Within r2SCAN+rVV10, the (110) surface of Sc2CrF8 (scandium chromium fluoride) in C2/m, No. 12 (d_slab = 15.3 Å) is found to have an ionization energy of 5.5 eV.
The (10-10) surface of KYTe2 in R-3m (5.1 Å film) was studied in DFT-PBEsol, where its ionization energy equals 4.0 eV.